Computed values

* Tl4Ge3Te5 [P1, #1]: r2SCAN+rVV10 density 7.01 g/cm³, energy above competing phases 98 meV/atom, cohesive energy 2.98 eV/atom
* SnPb3SiSe7 [P63, #173]: DFT-r2SCAN density 6.59 g/cm³, energy above competing phases 31 meV/atom, cohesive energy 3.40 eV/atom